Computed values

Na₂LaYTe₃S (Pm) / optB88-vdW / calculated band gap: 1.23 eV
MnAuO₃ (P2₁/m), (1 0 0) surface, 4.4 Å thick layer / HISS (remark: not the ground state) / calculated band gap: 3.83 eV
Y6PtIn2 (P-62m), Pb substituting for In, 1 in 6 / mBEEF / density of states within about 0.4 eV of the Fermi level: 1.247 states/eV per atom
TaVO₅ (P4/n) / r2SCANh / calculated widest gap near the Fermi level: 3.072 eV / calculated gap between filled and empty levels: 3.072 eV
α-La₂WO₆, (1 0 0) surface, 11.0 Å thick layer / TASK / electron affinity: 3.34 eV
WSSe (Pm), freestanding sheet, 4-layer slab / HISS / mean electron effective mass: 0.40 m_e
Fe₅Ni₃Ir₃Ga (C2) / PET-OMat-S (machine-learned potential) / shear modulus (Hill average): 101.7 GPa / Young's modulus (Hill average): 239.0 GPa / highest zone-centre vibration of the computed cell: 282.2 cm⁻¹ / energy of mixing from Fe5Ni6Ga and Fe5Ir6Ga in the C2/m structure: 4.635 meV/atom / Poisson's ratio (Hill average): 0.175 / longitudinal speed of sound in a polycrystal: 4.481 km/s
Mg₄MnPd₅ (P4/mmm) / r2SCAN+rVV10 (remark: not the ground state) / volume: 15.4 Å³/atom
Ga₃NAsSb (Imm2), (1 0 0) surface, 11.2 Å thick layer / r2SCAN+SOC / density of states within about 0.2 eV of the Fermi level: 0.091 states/eV per atom
TiCo₄Al₅ (P4/mmm), Pd substitutional on Co (PdCo) (site 2 of 2), 1 in every 16 substituted / r2SCAN+rVV10 / density of states within about 0.4 eV of the Fermi level: 0.509 states/eV per atom
Mn₂IrN (P6̄m2), (112̄0) surface, 11.9 Å thick layer / HSEsol (remark: doubtful: this k-mesh is coarse for a metal) / work function: 4.02 eV
BaLa3 (R-3m), (11-20) surface, 11.2 Å film / HISS+SOC / work function: 2.58 eV
PdSeI2 (P-1), (100) surface, 12.3 Å film / hybrid DFT (HSE06) / ionization energy: 5.84 eV
Pt₄AlGa (Pmc2₁) / MS-B86bl / density of states within about 0.4 eV of the Fermi level: 0.410 states/eV per atom
CaSn₂Te₃, film, in (001) orientation,, ~13 Å thick ({110} of the parent cubic lattice), outermost Te replaced by S / HISS / calculated band gap: 1.22 eV
Ni₅Zn₂As (I4/mmm) / hybrid DFT (HSE06) / calculated band gap: 0.00 eV